α-cristobalite SiO2(101) surface with 4.9 single silanol groups per nm², band of the C-H stretch of CH bonded to two C and Hf (8 modes per cell) at the reacting site after the step O-H* + Hf(MeCp)2Me(OMe) → O-Hf(MeCp)2(OMe)* + CH4, 1.6 nm² supercell by GGA-PBEsol (remark: the product may have lower forms) -> d_avg of the bonds involved in the stretching mode 1.092 Å
β-Si3N4(0001) with 6.0 NH2 and 6.0 NH per nm², band of the Si-C stretch of CH3 bonded to Si (mixed with the rock of CH3 bonded to Si; bend of NH bonded to two Si; one mode per cell) at the reacting site after the step N-H* + SiMe3Cl → N-SiMe3* + HCl, 1.5 nm² cell by rev-vdW-DF2 (remark: the product may have lower forms) -> d_avg of the bonds involved in the stretching mode 1.884 Å
Si(001)-2×1 without spectator adsorbates, band of the Ge-Si stretch of SiH bonded to Ge and two Si (mixed with the motion of the slab's own bonds; one mode per cell) at the reacting site after the step SiH2* → SiH* + H* (bridging neighbouring atoms of two dimers in one row (Si and Ge)), 2.4 nm² supercell by GGA-PBEsol (remark: the product may have lower forms) -> d_avg of the bonds involved in the stretching mode 2.422 Å
hydroxyl-terminated monoclinic HfO2(-111) with 2.3 terminal and 2.3 bridged OH per nm², band of the antisymmetric Mo-C stretch of C bonded to Mo and O (mixed with the skeletal bend at Hf bonded to seven O; the higher in wavenumber of 2 such; 2 modes per cell) at the reacting site after the step Mo(CO)6 → Mo(CO)5* + CO, 1.3 nm² supercell by GGA-PBEsol (remark: the product may have lower forms) -> d_avg of the bonds involved in the stretching mode 1.983 Å